formula & symmetry & functional & density of states effective mass for electrons [mₑ] & effective density of states for electrons at T = 300 K [cm^-3] & gap to the next-higher conduction band [eV] & hole eff. mass [mₑ] & hole density-of-states effective mass [mₑ] & 300 K effective density of valence-band states NV [cm^-3] \\
\hline
Sc₂Se₄Sr & Pnma, No. 62 & r²SCAN+rVV10 & 0.76 & 1.7e+19 & 0.17 & 0.60 & 0.98 & 2.4e+19 \\